DFT results

formula & space group & theory & result \\
\hline
ordered TaW$_{0.5}$Mo$_{0.5}$C & No. 6 & r²SCAN & electron-phonon coupling constant λ 0.397; electron mean free path at 300 K 7.735 nm \\
Pb$_6$SnSe$_7$ & No. 139 & SevenNet-0 (machine-learned potential) & bulk elastic modulus 41 GPa \\